Calculated properties

substitutional gallium (Ga_Hf) near the interface in an amorphous HfO2-on-InGaZnO4 stack, both layers amorphous (0.6 Å from interface 2 in a-HfO2, coordinated by 8 O) was studied in HSE06 (remark: one site in one model), where its net spin polarization N↑ − N↓ in charge state -1 equals 0.00 μ_B, its shortest bond length of the Ga atom, to O, charge state -1 equals 1.904 angstrom and its partial charge of the gallium atom from intrinsic atomic orbitals, charge state -1 equals 1.02 e. Within HSE06, a Si dangling bond (backed by three Si, a centre of the Pb family) with B in place of the Si near the interface of SiO2 on pseudomorphic Si0.75Ge0.25(110) with the in-plane lattice constant of Si (0.8 Å from interface 2 on the Si0.75Ge0.25 side) (remark: one site in one model) is found to have a net spin polarization N↑ − N↓ in charge state 0 of 0.00 μ_B, a shortest bond length of the B atom, to Si, charge state 0 of 2.024 angstrom and a partial charge of the boron atom from intrinsic atomic orbitals, charge state 0 of -0.54 e. Within HSE06, the F-decorated V_N near the interface between SiO2 and the polar GaN surfaces (5.9 Å inside GaN from interface 2, SiO2/GaN on the (000-1) N face) (remark: one site in one model) is found to have a net spin polarization N↑ − N↓ in charge state +1 of 1 μ_B, a shortest bond length of the F atom, to Ga, charge state +1 of 2.046 angstrom, a partial charge of the fluorine atom from intrinsic atomic orbitals, charge state +1 of -0.42 e and a largest local magnetic moment by Hirshfeld analysis, on Ga, charge state +1 of 0.34 μ_B. substitutional aluminum (Al_Hf) near the interface in an amorphous HfO2-on-InGaZn4O7 stack, both layers amorphous (1.0 Å from interface 1 in a-HfO2, coordinated by 5 O) was studied in HSE06 (remark: one site in one model), where its net spin polarization N↑ − N↓ in charge state 0 equals 1 μ_B, its shortest bond length of the Al atom, to O, charge state 0 equals 1.757 angstrom, its partial charge of the aluminum atom from intrinsic atomic orbitals, charge state 0 equals 1.20 e and its largest local magnetic moment by Hirshfeld analysis, on O, charge state 0 equals 0.50 μ_B. a near-interfacial O vacancy in the Al2O3/GaAs(001) heterostructure (Ga-terminated substrate) (5.9 Å into the amorphous Al2O3 from interface 2, the lower cation-terminated (001) face of GaAs against Al2O3, at a site bonded to 3 Al) was studied in HSE06 (remark: one site in one model), where its net spin polarization N↑ − N↓ in charge state +1 equals 1 μ_B, its nearest Al–Al spacing across the vacancy for q = +1 equals 3.07 angstrom and its largest local magnetic moment by Hirshfeld analysis, on Al, charge state +1 equals 0.40 μ_B. C_O accompanied by added H near the interface of an a-SiO2 layer on a-InGaZnO4 (model #2) (in the amorphous InGaZnO4, 3.7 Å away from interface 1) was studied in HSE06 (remark: one site in one model; the passivant doesn't stay bonded at the defect; its depth differs with its charge), where its net spin polarization N↑ − N↓ in charge state +5 equals 0.00 μ_B. P_In near the Al2O3/In-terminated InP(001) interface (at 0.4 Å into InP off interface 1, the cation-terminated InP (001) upper face bordering Al2O3, with bonds to 3 O and 2 P) was studied in HSE06 (remark: one site in one model; a charge may be bound only by the small cell), where its net spin polarization N↑ − N↓ in charge state 0 equals 0.00 μ_B, its shortest bond length of the P atom, to O, charge state 0 equals 1.545 angstrom and its partial charge of the phosphorus atom from intrinsic atomic orbitals, charge state 0 equals 1.07 e. the system of one O2 molecule and an unsupported graphene layer with a benzene-like C6 unit cut out and each of the 6 rim atoms functionalized with one H (at the bottom of the physisorption potential well) was studied in HSE06-D3(BJ) on r2SCAN+rVV10 geometries, where its magnetic moment from the integrated net spin density equals 2 μ_B. the oxygen-vacancy–nitrogen complex near the interface of a-Al2O3-capped β-Ga2O3(-201) (in the amorphous Al2O3, 1.1 Å away from interface 1) was studied in HSE06 (remark: one site in one model), where its net spin polarization N↑ − N↓ in charge state +2 equals 1 μ_B, its shortest bond length of the N atom, to O, charge state +2 equals 1.340 angstrom, its partial charge of the nitrogen atom from intrinsic atomic orbitals, charge state +2 equals -0.37 e and its largest local magnetic moment by Hirshfeld analysis, on N, charge state +2 equals 0.57 μ_B. Within HSE06, an O vacancy with 2 N in place of 2 O beside it near the interface of amorphous La2O3 on amorphous SiO2 (1.8 Å into the amorphous La2O3 from interface 1) (remark: one site in one model; involves a charge at which two N have bonded as N2 or its anion; the defect moves or rebonds away from this site) is found to have a net spin polarization N↑ − N↓ in charge state +3 of 1 μ_B and a largest local magnetic moment by Hirshfeld analysis, on N, charge state +3 of 0.37 μ_B. a carbon dangling bond (three silicon neighbors) with added sulfur near the interface between SiO2 and the polar faces of 4H-SiC (distance from interface 2 0.9 Å, within 4H-SiC, (000-1) C-face in contact with SiO2) was studied in HSE06 (remark: one site in one model), where its net spin polarization N↑ − N↓ in charge state -1 equals 0.00 μ_B, its shortest bond length of the S atom, to C, charge state -1 equals 1.792 angstrom and its partial charge of the sulfur atom from intrinsic atomic orbitals, charge state -1 equals -0.33 e. a near-interface V_Al in a pseudomorphic Al0.25Ga0.75N/GaN(0001) heterostructure (GaN (000-1) N-face against Al0.25Ga0.75N, interface 2, 6.1 Å into Al0.25Ga0.75N, site bonded to 4 N) was studied in HSE06 (remark: one site in one model), where its net spin polarization N↑ − N↓ in charge state -2 equals 1 μ_B, its nearest N–N spacing across the vacancy for q = -2 equals 3.45 angstrom and its largest local magnetic moment by Hirshfeld analysis, on N, charge state -2 equals 0.75 μ_B. S-on-O substitution near the interface between an amorphous HfO2 overlayer and a MoS2 monolayer (5.5 Å from interface 2 in a-HfO2, coordinated by 3 Hf) was studied in HSE06+D3(BJ) (remark: one site in one model), where its net spin polarization N↑ − N↓ in charge state +1 equals 1 μ_B, its shortest bond length of the S atom, to Hf, charge state +1 equals 2.579 angstrom, its partial charge of the sulfur atom from intrinsic atomic orbitals, charge state +1 equals -0.19 e and its largest local magnetic moment by Hirshfeld analysis, on S, charge state +1 equals 0.58 μ_B. Within HSE06, interstitial Si near the interface of SiO2 on Si(001) (model 3) (5.4 Å into the Si from interface 1, bonded to 4 Si at charge +2, bonded to 4 Si at charge -1) (remark: one site in one model; its depth differs with its charge) is found to have a net spin polarization N↑ − N↓ in charge state +2 of 0.00 μ_B, a shortest bond length of the Si atom, to Si, charge state +2 of 2.456 angstrom and a partial charge of the silicon atom from intrinsic atomic orbitals, charge state +2 of 0.29 e. an O vacancy near the interface of amorphous HfO2 on monolayer WS2 (4.3 Å into the amorphous HfO2 from interface 2, at a site bonded to 4 Hf) was studied in HSE06+D3(BJ) (remark: one site in one model), where its net spin polarization N↑ − N↓ in charge state +1 equals 1 μ_B, its nearest Hf–Hf spacing across the vacancy for q = +1 equals 3.08 angstrom and its largest local magnetic moment by Hirshfeld analysis, on Hf, charge state +1 equals 0.27 μ_B. Within HSE06, F substituting for S in an isolated 2H-WS2 monolayer biaxially stretched by 2% (remark: such sites, shapes and spins missed their lab check) is found to have an overall spin moment when the charge is -1 of 0.0 μ_B, a shortest F–W bond length, charge state -1 of 2.14 angstrom and a net Bader charge of F in the -1 charge state of -0.75 e. Within HSE06, O_N at a two-Si-backed N dangling-bond site near the interface of Si3N4 with the polar faces of Al0.25Ga0.75N (Al0.25Ga0.75N(000-1)/a-Si3N4, N face, interface 2, distance 1.8 Å into a-Si3N4) (remark: one site in one model) is found to have a net spin polarization N↑ − N↓ in charge state 0 of 0.00 μ_B, a shortest bond length of the O atom, to Si, charge state 0 of 1.681 angstrom and a partial charge of the oxygen atom from intrinsic atomic orbitals, charge state 0 of -0.87 e. Within HSE06, interstitial sodium near the interface of SiO2 on Si3N4 (depth of 4.4 Å in amorphous Si3N4 from interface 2, 4 N neighbor(s) in charge state +1, 4 N neighbor(s) in charge state -1) (remark: one site in one model) is found to have a net spin polarization N↑ − N↓ in charge state 0 of 1 μ_B, a shortest bond length of the Na atom, to N, charge state 0 of 2.280 angstrom, a partial charge of the sodium atom from intrinsic atomic orbitals, charge state 0 of 0.81 e and a largest local magnetic moment by Hirshfeld analysis, on Si, charge state 0 of 0.29 μ_B.